Simulation summary

| crystal | system | functional | greatest force pulling the H back [eV/Å] | rise of the H at the greatest force [Å] | angle of its flight from the normal (as the H comes clear) [degrees] | kinetic energy of its lateral motion (as the H comes clear) [eV] | kinetic energy of the slab (as the H comes clear) [eV] | largest displacement in the slab (as the H comes clear) [Å] |
|---|---|---|---|---|---|---|---|---|
| initially clean asymmetric-dimer Ge(100)-p(2×2) with HCl added to a coverage of 1.6 × 10¹⁴ cm⁻² | recoil ejection of H from the surface, kick along the outward normal to the H atom, which has 1 H-Ge bond to the surface and lies 0.51 Å below the highest atom, 1.28 nm² cell at 0 K, one trajectory after a recoil of 3.286 eV | r2SCAN molecular dynamics | 2.72 | 0.53 | 25 | 0.04 | 0.02 | 0.03 |